Simulation summary

C2H2 adsorbed on the clean Ru(0001) surface, coverage 0.99 per nm², intact
functional: RPBE
minimum C-Ru distance between adsorbate C and surface Ru: 2.16 Å